Computed values

Q: What does GGA-PBEsol give for a (001) film of ScGaAl (about 8 Å thick (on the ordered crystal's own axes), with Cd for the outermost Ga)?
A: The DOS within ~0.2 eV of E_F is 0.866 states/eV per atom.

Task: estimate the WC result for the (010) surface of Sc3P2 [Pnma, #62] (7.5 Å thin film).
Answer: DOS within ~0.2 eV of E_F 0.892 states/eV per atom

Q: What does r²SCAN give for the (10-10) surface of Ni3Mg2As [P6_3/mmc, #194] (4.3 Å thin film)?
A: The DOS within ~0.2 eV of E_F is 0.753 states/eV per atom.

Task: estimate the GGA-PBEsol result for Pt2RhRu5 [P3m1, #156].
Answer: DOS within ~0.2 eV of E_F 1.016 states/eV per atom, G_VRH 121.3 GPa, Young's modulus (Voigt–Reuss–Hill average) 322.9 GPa, c11 554.6 GPa, c12 209.2 GPa and c13 201.1 GPa

Task: estimate the BEEF-vdW result for the (110) surface of Ni2RhSc3 [P4/mmm, #123] (4.4 Å thin film) (remark: doubtful).
Answer: DOS within ~0.2 eV of E_F 0.721 states/eV per atom

Task: estimate the HSE result for the (110) surface of Ag3BaSb2 [C2/m, #12] (8.8 Å thin film).
Answer: DOS within ~0.2 eV of E_F 0.151 states/eV per atom

Q: What does r²SCAN give for the (100) surface of Sn5AuP4 [I4/mmm, #139] (7.8 Å thin film)?
A: The DOS within ~0.2 eV of E_F is 0.351 states/eV per atom.

Task: estimate the GGA-PBEsol result for the (110) surface of MnP-type IrSi [Pnma] (7.0 Å film).
Answer: DOS within ~0.2 eV of E_F 0.483 states/eV per atom

Task: estimate the r²SCAN result for the (101) surface of Al5Ni4Ru [P4/mmm, #123] (11.4 Å thin film).
Answer: DOS within ~0.2 eV of E_F 0.546 states/eV per atom

Task: estimate the r2SCAN+rVV10 result for the (0001) surface of D019 PtCo3 [P6_3/mmc, #194] (4.1 Å thin film).
Answer: DOS within ~0.2 eV of E_F 0.844 states/eV per atom, spin polarization near the Fermi level -64.05 % and maximum atom-resolved spin moment 2.170 μ_B

Q: What does vdW-DF2 give for a (110) thin film of AuMgSb (around 11 Å in thickness, indices relative to the ordered structure's axes, outermost Mg exchanged for Sn) (remark: doubtful)?
A: The DOS within ~0.2 eV of E_F is 0.289 states/eV per atom.

Task: estimate the HSE result for the (100) surface of InMg5 [Amm2, #38] (6.5 Å thin film).
Answer: DOS within ~0.2 eV of E_F 0.439 states/eV per atom

Task: estimate the PBEsol+SOC result for Na3SmBr6 [R-3].
Answer: DOS within ~0.2 eV of E_F 0.817 states/eV per atom, maximum atom-resolved spin moment 5.073 μ_B and magnitude of the largest atomic orbital magnetic moment 1.921 μ_B

Q: What does DFT-LDA give for a (100) thin film of ZnCaBa (thickness ≈ 14 Å, indices referred to the ordered cell)?
A: The DOS within ~0.2 eV of E_F is 0.884 states/eV per atom.

Q: What does MS-PBEl give for the (010) surface of AgSr4 [Fdd2, #43] (11.3 Å thin film)?
A: The DOS within ~0.2 eV of E_F is 0.986 states/eV per atom.

Task: estimate the r²SCAN result for the (100) surface of Fe4LuGe2 [P4_2/mnm, #136] (3.5 Å thin film).
Answer: DOS within ~0.2 eV of E_F 0.753 states/eV per atom, spin polarization near the Fermi level -22.86 % and maximum atom-resolved spin moment 2.809 μ_B

Q: What does GGA-PBEsol give for the (100) surface of TaZr2Si2 [P4/mbm, #127] (17.1 Å thin film)?
A: The DOS within ~0.2 eV of E_F is 0.708 states/eV per atom.

Task: estimate the GGA-PBEsol result for the (100) surface of RuB [I41md] (8.5 Å film).
Answer: DOS within ~0.2 eV of E_F 0.685 states/eV per atom

Task: estimate the r²SCAN result for the (11-20) surface of Al2Pt4LaMg [R-3m, #166] (8.6 Å thin film).
Answer: DOS within ~0.2 eV of E_F 0.410 states/eV per atom

Task: estimate the GGA-PBEsol result for the (100) surface of Y2RhSn [P21/m] (17.4 Å film).
Answer: DOS within ~0.2 eV of E_F 0.694 states/eV per atom

Task: estimate the HSE result for the (110) surface of Pd2NiAu3Sn6 [C2/m] (12.1 Å film).
Answer: DOS within ~0.2 eV of E_F 0.412 states/eV per atom

Q: What does GGA-PBEsol give for the (11-20) surface of CoPt3 [R-3m] (5.4 Å film)?
A: The DOS within ~0.2 eV of E_F is 1.414 states/eV per atom, the spin polarization near the Fermi level is -18.41 % and the maximum atom-resolved spin moment is 2.124 μ_B.

Q: What does r²SCAN give for In2Ag3Au3 [P3m1, #156] (remark: doubtful)?
A: The DOS within ~0.2 eV of E_F is 0.318 states/eV per atom.

Task: estimate the r²SCAN result for the (100) surface of Rh2PdSn [I4/mmm] (6.1 Å film).
Answer: DOS within ~0.2 eV of E_F 1.225 states/eV per atom

Task: estimate the LDA (VWN) result for the (001) surface of Sn2Au2CuAg [Immm, #71] (20.3 Å thin film) (remark: doubtful).
Answer: DOS within ~0.2 eV of E_F 0.426 states/eV per atom

Q: What does r²SCAN give for the (110) surface of MnCo4Pd [P2/m] (6.6 Å film)?
A: The DOS within ~0.2 eV of E_F is 0.678 states/eV per atom, the spin polarization near the Fermi level is -57.08 % and the maximum atom-resolved spin moment is 4.132 μ_B.

Task: estimate the r²SCAN result for Ga2LaSi2 [P-3m1, #164].
Answer: DOS within ~0.2 eV of E_F 0.360 states/eV per atom

Q: What does rVV10 give for Al2Ga2Ca [P4/nmm, #129]?
A: The DOS within ~0.2 eV of E_F is 0.225 states/eV per atom.

Task: estimate the GGA-PBEsol result for Sn3Te2S2 [C2/m, #12].
Answer: DOS within ~0.2 eV of E_F 0.397 states/eV per atom, G_VRH 16.41 GPa, Young's modulus (Voigt–Reuss–Hill average) 42.33 GPa, Poisson's ratio (Voigt–Reuss–Hill average) 0.289, v_L (polycrystal) 3.131 km s⁻¹ and polycrystalline transverse sound velocity 1.705 km s⁻¹

Q: What does GGA-PBEsol give for the (001) surface of BiPtS [P2_13, #198] (12.6 Å thin film)?
A: The DOS within ~0.2 eV of E_F is 0.323 states/eV per atom.

Task: estimate the HSE result for the (101) surface of ordered Ba1.5Ca0.5Mg [P4/mmm, #123] (8.2 Å thin film).
Answer: DOS within ~0.2 eV of E_F 0.907 states/eV per atom

Task: estimate the r2SCAN+SOC result for the (11-20) surface of SnInAg [R3m, #160] (5.0 Å thin film) (remark: doubtful).
Answer: DOS within ~0.2 eV of E_F 0.473 states/eV per atom